First-principles data

[r²SCAN+rVV10] As2 Cu1 In3 Te2 (space group P-4m2): V/N = 29.0 Å³/atom